Crystal, Symmetry, System, Functional, Remark, Result
Y8CN3, R-3m, -, r2SCAN+rVV10, -, total magnetic moment per atom 0.00 μ_B/atom
Mn8Ge, Fmmm, (010) surface, DFT (r2SCAN), "on the Mn side of (010), with the saddle 0.14 eV below the gas", dissociative adsorption barrier of gas-phase H₂O (r2SCAN) 0.00 eV
Pb₇HgTi₁₂O₃₂, "Cm, #8", (1 1 2̄) facet, r2SCAN+rVV10, -, surface energy σ 0.67 J m-2
monoclinic AlNbO₄, "C2/m, #12", -, r2SCAN+rVV10, -, shear modulus G 82 GPa; Young's modulus 216 GPa
CuHf₄N₃, "R3̄m, #166", (011̄8) facet, DFT (r2SCAN), -, work function φ 3.03 eV
VWO₄, "Pbcn, #60", (1 1 1) facet, DFT (r2SCAN), -, surface energy σ 1.39 J m-2
Sr₁₆Co₇CrNb₈O₄₈, "C2/m, #12", -, r2SCAN+U, -, largest atomic magnetic moment 2.34 Bohr magnetons; saturation magnetisation μ_0M_s 0.04 T; min(E_non-FM) − EFM 2 meV per magnetic atom
FeCo₄Ga, "P3m1, #156", -, DFT (r2SCAN), -, average surface energy of the equilibrium crystal shape 2.217 J m-2; flatness of the equilibrium crystal shape 1.01; elongation ratio of the Wulff shape 1; sphericity Ψ of the equilibrium particle shape 0.94; nanoparticle formation energy (size 5 nm) 0.067 eV per atom